First-principles data

When a Zn atom (bonded to 4 O; 3.65 Å from the defect) at interstitial H (charge -1; as a hydroxyl; nearest metals Ga at 2.5 Å, In at 2.6 Å, Zn at 2.8 Å, In at 3.0 Å and In at 3.1 Å) in reduced-density amorphous InGaZnO₄ (ρ = 5.24 g cm⁻³) is calculated with HSE06 on r2SCAN geometries (remark: such values missed their lab check; a learned potential made the glass; metals trap two of the electrons, and in HSE06 such forms are almost never as stable as charge +1), the C_Q(⁶⁷Zn) is -18.4 MHz.